{"formula": "monoclinic PdPtP4 (001)", "sg": "No. 14", "xc": "r²SCAN", "surface energy γ [J/m^2]": 1.37}
{"formula": "trigonal Y2NbC2 (01-12)", "sg": "No. 164", "xc": "r2SCAN+rVV10", "surface energy γ [J/m^2]": 1.26}
{"formula": "Cs2Si2Te2Se3", "sg": "P213", "case": "(201) surface", "xc": "r2SCAN+rVV10", "remark": "perhaps lowered by a distortion", "surface energy γ [J/m^2]": 0.24}
{"formula": "Sr2Ir", "sg": "Fm-3m", "case": "(331) surface", "xc": "r²SCAN", "surface energy γ [J/m^2]": 0.61}
{"formula": "Hf4IrPt3Sn4", "sg": "P-43m", "case": "(111) surface", "xc": "r²SCAN", "surface energy γ [J/m^2]": 1.73}
{"formula": "DyBi2O4I", "sg": "P4/mmm", "case": "(001) surface", "xc": "r²SCAN", "remark": "may be polar", "surface energy γ [J/m^2]": 0.80}
{"formula": "Ni3CuSi4", "sg": "Pm", "case": "(111) surface, no spin", "xc": "r²SCAN", "surface energy γ [J/m^2]": 1.52}
{"formula": "tetragonal BeSiS3 (201)", "sg": "No. 111", "xc": "r²SCAN", "remark": "perhaps lowered by a distortion", "surface energy γ [J/m^2]": 0.29}
{"formula": "tetragonal OsIr2Al2Ge5 (110)", "sg": "No. 139", "xc": "r²SCAN", "surface energy γ [J/m^2]": 1.45}
{"formula": "tetragonal Ta7Mo2Ga3 (100)", "sg": "No. 131", "xc": "r²SCAN", "surface energy γ [J/m^2]": 2.42}
{"formula": "orthorhombic LiLaMg2 (010)", "sg": "No. 63", "xc": "r²SCAN", "surface energy γ [J/m^2]": 0.70}
{"formula": "Cs3AsTe3", "sg": "P21/c", "case": "(110) surface", "xc": "r2SCAN+rVV10", "surface energy γ [J/m^2]": 0.20}
{"formula": "trigonal In2Ge3SiS2 (01-13)", "sg": "No. 156", "xc": "r2SCAN+rVV10", "remark": "may be polar", "surface energy γ [J/m^2]": 0.97}
{"formula": "monoclinic Cs2CdGeTe4 (010)", "sg": "No. 5", "xc": "r2SCAN+rVV10", "surface energy γ [J/m^2]": 0.17}
{"formula": "cubic TcBe3 (211)", "sg": "No. 221", "xc": "r²SCAN", "surface energy γ [J/m^2]": 2.57}
{"formula": "HgZn7Te8", "sg": "F-43m", "case": "(210) surface", "xc": "r²SCAN", "remark": "perhaps lowered by a distortion", "surface energy γ [J/m^2]": 0.44}
{"formula": "Zn5O4S", "sg": "P63/mmc", "case": "(0001) surface, another cut", "xc": "r²SCAN", "surface energy γ [J/m^2]": 1.65}
{"formula": "tetragonal Ac2InGe2 (201)", "sg": "No. 127", "xc": "PBEsol", "surface energy γ [J/m^2]": 0.84}
{"formula": "monoclinic Cd2In4Sn2AsP7 (010)", "sg": "No. 8", "xc": "r2SCAN+rVV10", "surface energy γ [J/m^2]": 0.80}
{"formula": "tetragonal Nb11Bi2 (001)", "sg": "No. 139", "xc": "PBEsol", "surface energy γ [J/m^2]": 0.19}
{"formula": "monoclinic Ca2GeSe3 (110)", "sg": "No. 8", "xc": "r2SCAN+rVV10", "surface energy γ [J/m^2]": 0.59}
{"formula": "ScIn3Ti2Se10", "sg": "C2/m", "case": "(010) surface", "xc": "r2SCAN+rVV10", "surface energy γ [J/m^2]": 0.42}
{"formula": "tetragonal Ta8MoGa2Sn (101)", "sg": "No. 131", "xc": "r²SCAN", "surface energy γ [J/m^2]": 2.30}
{"formula": "Rh2O3(II)", "case": "(102) slab", "xc": "r²SCAN", "surface energy γ [J/m^2]": 1.88}
{"formula": "hexagonal SrBrF3 (10-10)", "sg": "No. 187", "xc": "r²SCAN", "surface energy γ [J/m^2]": 0.31}
{"formula": "WMoSe2S2", "sg": "Pm", "case": "(102) surface", "xc": "r2SCAN+rVV10", "remark": "may be polar", "surface energy γ [J/m^2]": 1.00}
{"formula": "Rb2SnTe4", "sg": "Pnma", "case": "(101) surface", "xc": "r2SCAN+rVV10", "surface energy γ [J/m^2]": 0.25}
{"formula": "cubic Mo6IrSi (312)", "sg": "No. 200", "xc": "PBEsol", "surface energy γ [J/m^2]": 3.20}
{"formula": "rhombohedral Co3Sn3Ge3IrTe6 (31-42)", "sg": "No. 148", "case": "spin polarisation off", "xc": "r²SCAN", "surface energy γ [J/m^2]": 0.89}
{"formula": "orthorhombic TlSn2Br5 (011)", "sg": "No. 33", "xc": "r2SCAN+rVV10", "surface energy γ [J/m^2]": 0.20}
{"formula": "RuPt5", "sg": "P4/mmm", "case": "(103) surface", "xc": "r²SCAN", "surface energy γ [J/m^2]": 1.86}
{"formula": "tetragonal Pb4HfTi3O12 (001)", "sg": "No. 107", "xc": "r²SCAN", "surface energy γ [J/m^2]": 0.70}